DFT results

r²SCAN predicts that a Ga atom (bonded to 4 O; 2.70 Å from the defect) at an O vacancy (charge +2; the missing O was bonded to 1 In, 1 Ga and 1 Zn; nearest metals Zn at 2.3 Å, In at 2.6 Å, Ga at 2.7 Å, Zn at 3.2 Å and In at 3.4 Å) in amorphous InGaZnO4 (a-InGaZnO4) (remark: such values missed their lab check; a learned potential made the glass) has a ⁷¹Ga C_Q of 15.2 MHz and an EFG tensor asymmetry of 0.50.